Compound; Case; Functional; Remark; Result
gaseous MoMeCl4; name: tetrachloro(methyl)molybdenum; binary-encounter-Bethe (BEB) theory on G0W0 levels//ωB97X-D3(BJ); not checked against measurements; "electron-impact TICS at 70 eV 22.1 Å²; electron-impact TICS at 100 eV 21.2 Å²; electron-impact TICS at 200 eV 16.4 Å²; electron-impact TICS at 500 eV 9.44 Å²; electron-impact TICS at 1000 eV 5.67 Å²"
gaseous AuMe(CO); name: carbonyl(methyl)gold; binary-encounter-Bethe (BEB) theory on G0W0 levels//ωB97X-D3(BJ); not checked against measurements; "electron-impact TICS at 70 eV 12.7 Å²; electron-impact TICS at 100 eV 12.6 Å²; electron-impact TICS at 200 eV 10.3 Å²; electron-impact TICS at 500 eV 6.24 Å²; electron-impact TICS at 1000 eV 3.83 Å²"
gaseous Mo(CO)5; name: pentacarbonylmolybdenum; binary-encounter-Bethe (BEB) theory on G0W0 levels//ωB97X-D3(BJ); not checked against measurements; "electron-impact TICS at 70 eV 20.8 Å²; electron-impact TICS at 100 eV 20.9 Å²; electron-impact TICS at 200 eV 17.5 Å²; electron-impact TICS at 500 eV 10.8 Å²; electron-impact TICS at 1000 eV 6.66 Å²"
gaseous SnHEt3; name: triethylhydridotin; binary-encounter-Bethe (BEB) theory on G0W0 levels//ωB97X-D3(BJ); not checked against measurements; "electron-impact TICS at 70 eV 23.3 Å²; electron-impact TICS at 100 eV 22.2 Å²; electron-impact TICS at 200 eV 17.1 Å²; electron-impact TICS at 500 eV 9.77 Å²; electron-impact TICS at 1000 eV 5.85 Å²"
gaseous CoH(CO); name: carbonylhydridocobalt; binary-encounter-Bethe (BEB) theory on G0W0 levels//ωB97X-D3(BJ); not checked against measurements; "electron-impact TICS at 70 eV 7.55 Å²; electron-impact TICS at 100 eV 7.71 Å²; electron-impact TICS at 200 eV 6.81 Å²; electron-impact TICS at 500 eV 4.51 Å²; electron-impact TICS at 1000 eV 2.90 Å²"
gaseous WClBr; name: bromochlorotungsten; binary-encounter-Bethe (BEB) theory on G0W0 levels//ωB97X-D3(BJ); "not checked against measurements; a ground state's spin is unsure"; "electron-impact TICS at 70 eV 13.8 Å²; electron-impact TICS at 100 eV 13.0 Å²; electron-impact TICS at 200 eV 9.86 Å²; electron-impact TICS at 500 eV 5.60 Å²; electron-impact TICS at 1000 eV 3.35 Å²"
gaseous nBuNH2; name: butylamine; binary-encounter-Bethe (BEB) theory on G0W0 levels//ωB97X-D3(BJ); not checked against measurements; "electron-impact TICS at 70 eV 14.5 Å²; electron-impact TICS at 100 eV 14.1 Å²; electron-impact TICS at 200 eV 11.2 Å²; electron-impact TICS at 500 eV 6.53 Å²; electron-impact TICS at 1000 eV 3.95 Å²"
gaseous VBr2; name: vanadium dibromide; binary-encounter-Bethe (BEB) theory on Hartree-Fock orbitals with an ωB97M-V threshold; not checked against measurements; "electron-impact TICS at 70 eV 11.3 Å²; electron-impact TICS at 100 eV 10.7 Å²"
gaseous Y(OEt)3; name: triethoxoyttrium; binary-encounter-Bethe (BEB) theory on Hartree-Fock orbitals with an ωB97M-V threshold; not checked against measurements; "electron-impact TICS at 70 eV 25.0 Å²; electron-impact TICS at 100 eV 24.8 Å²; electron-impact TICS at 200 eV 20.3 Å²; electron-impact TICS at 500 eV 12.1 Å²; electron-impact TICS at 1000 eV 7.41 Å²"
gaseous GeH2(C2H4); name: (ethylene)dihydridogermanium; binary-encounter-Bethe (BEB) theory on G0W0 levels//ωB97X-D3(BJ); not checked against measurements; "electron-impact TICS at 70 eV 10.8 Å²; electron-impact TICS at 100 eV 10.1 Å²; electron-impact TICS at 200 eV 7.50 Å²; electron-impact TICS at 500 eV 4.21 Å²; electron-impact TICS at 1000 eV 2.50 Å²"
gaseous Zn(CF3); name: (trifluoromethyl)zinc; binary-encounter-Bethe (BEB) theory on G0W0 levels//ωB97X-D3(BJ); not checked against measurements; "electron-impact TICS at 70 eV 7.98 Å²; electron-impact TICS at 100 eV 8.45 Å²; electron-impact TICS at 200 eV 7.81 Å²; electron-impact TICS at 500 eV 5.36 Å²; electron-impact TICS at 1000 eV 3.50 Å²"
gaseous SnCl2(CO); name: carbonyldichlorotin; binary-encounter-Bethe (BEB) theory on G0W0 levels//ωB97X-D3(BJ); not checked against measurements; "electron-impact TICS at 70 eV 14.1 Å²; electron-impact TICS at 100 eV 13.4 Å²; electron-impact TICS at 200 eV 10.3 Å²; electron-impact TICS at 500 eV 5.88 Å²; electron-impact TICS at 1000 eV 3.53 Å²"
gaseous TaF4(NiPr2); name: (diisopropylamido)tetrafluorotantalum; binary-encounter-Bethe (BEB) theory on Hartree-Fock orbitals with an ωB97M-V threshold; not checked against measurements; "electron-impact TICS at 70 eV 22.3 Å²; electron-impact TICS at 100 eV 22.9 Å²; electron-impact TICS at 200 eV 19.5 Å²; electron-impact TICS at 500 eV 12.1 Å²; electron-impact TICS at 1000 eV 7.53 Å²"
gaseous IrOBr2; name: dibromooxoiridium; binary-encounter-Bethe (BEB) theory on G0W0 levels//ωB97X-D3(BJ); not checked against measurements; "electron-impact TICS at 70 eV 15.4 Å²; electron-impact TICS at 100 eV 14.8 Å²; electron-impact TICS at 200 eV 11.7 Å²; electron-impact TICS at 500 eV 6.85 Å²; electron-impact TICS at 1000 eV 4.15 Å²"
gaseous H2Se; name: hydrogen selenide; binary-encounter-Bethe (BEB) theory on G0W0 levels//ωB97X-D3(BJ); not checked against measurements; "electron-impact TICS at 70 eV 5.27 Å²; electron-impact TICS at 100 eV 4.85 Å²; electron-impact TICS at 200 eV 3.54 Å²; electron-impact TICS at 500 eV 1.95 Å²; electron-impact TICS at 1000 eV 1.15 Å²"
gaseous ReOCl3; name: trichlorooxorhenium; binary-encounter-Bethe (BEB) theory on G0W0 levels//ωB97X-D3(BJ); not checked against measurements; "electron-impact TICS at 70 eV 16.2 Å²; electron-impact TICS at 100 eV 15.8 Å²; electron-impact TICS at 200 eV 12.5 Å²; electron-impact TICS at 500 eV 7.37 Å²; electron-impact TICS at 1000 eV 4.47 Å²"
gaseous MgCpBr; name: bromo(cyclopentadienyl)magnesium; binary-encounter-Bethe (BEB) theory on G0W0 levels//ωB97X-D3(BJ); not checked against measurements; "electron-impact TICS at 70 eV 18.5 Å²; electron-impact TICS at 100 eV 17.5 Å²; electron-impact TICS at 200 eV 13.4 Å²; electron-impact TICS at 500 eV 7.64 Å²; electron-impact TICS at 1000 eV 4.58 Å²"